Task: estimate the r2SCAN ΔSCF on r2SCAN+rVV10 geometries result for an N atom (in C4H12N2Si; bonded to 2 C and Si; N-C 1.38 to 1.46 Å, N-Si 1.74 Å) of the adsorbed product of the step O-SiH(NMe2)2* + H → O-SiH(NMe2)(NMeCH2)* + H2 (earlier: SiH(NMe2)3 binds at O-H and loses NMe2 as HNMe2) on α-cristobalite SiO2(101) with 4.9 Q³ silanols/nm² (adsorbed at an areal density of 0.61/nm²) (remark: not checked against measurements; the product may have lower forms).
Answer: ΔEB(N 1s) relative to gas-phase 3DMAS (N bound to 2 C and Si) 1.00 eV, initial-state N 1s binding-energy shift vs. N bound to 2 C and Si in gas-phase tris(dimethylamino)silane (TDMAS) 1.71 eV and final-state (screening) part of the N 1s shift (relative to N bonded to 2 C and Si in gaseous SiH(NMe2)3) -0.71 eV